Simulation summary

According to transition-state theory on ωB97M-V//r2SCAN+rVV10, the reaction O-H* + HfCl4 → O-HfCl3* + HCl at a full inhibitor layer of acetic acid (bound by AcOH + OH* → C2H3O2* + H2O; 3.9 per nm²), less one molecule per cell, on non-crystalline Ta$_{2}$O$_{5}$ with 4.7 surface OH groups per square nanometer (in-plane cell area 1.27 nm², pressure of the gas 10 Pa) (remark: not checked against measurements; one patch of a glass that a learned potential made; other bonds change too; the slab has a lower form; with estimated vibrations) has a log10 of the backward rate constant (s⁻¹) at 250 °C of 9.2, an Arrhenius activation energy for desorption of the gaseous product at 250 °C of 0.41 eV and a common logarithm of k$_{des}$ in s⁻¹ for the volatile product at 250 °C of 11.5.